First-principles data

[r2SCAN meta-GGA] a-InGaZnO4, In atom (bonded to 5 O; 2.77 Å from the defect) at interstitial H (charge +1; as a hydroxyl; nearest metals Ga at 2.4 Å, Ga at 2.6 Å, In at 2.7 Å, In at 2.8 Å and In at 2.8 Å) (remark: such values missed their lab check, which had only other elements; a learned potential made the glass): quadrupole coupling C_Q of ¹¹⁵In = 137 MHz, field-gradient asymmetry η = 0.79
[r2SCAN meta-GGA] amorphous In-Ga-Zn oxide (In:Ga:Zn = 2:1:1), In atom (neighbours O at 2.03, 2.05, 2.07, 2.19 and 2.52 Å; nearest metal Ga at 3.07 Å; 3.07 Å from the defect) at interstitial H (charge +1; as a hydroxyl; nearest metals Zn at 2.5 Å, In at 2.5 Å, In at 2.6 Å, Ga at 2.7 Å and In at 3.1 Å) (remark: such values missed their lab check, which had only other elements; a learned potential made the glass): quadrupole coupling C_Q of ¹¹⁵In = 366 MHz, field-gradient asymmetry η = 0.59
[LAK on r2SCAN geometries] amorphous indium gallium oxide with an atomic In:Ga ratio of 3:1, In atom (bonded to 6 O; 3.78 Å from the defect) at an O vacancy holding one H (charge -1; as H on metal; the missing O was bonded to 3 In and 1 Ga; nearest metals In at 2.0 Å, Ga at 2.1 Å, In at 2.5 Å, In at 3.3 Å and In at 3.6 Å) (remark: such values missed their lab check, which had only other elements; a learned potential made the glass; it may ionize in a larger cell; metals trap two of the electrons, and in HSE06 such forms are almost never as stable as charge +1; includes a lasting rearrangement of the glass): quadrupole coupling C_Q of ¹¹⁵In = 73 MHz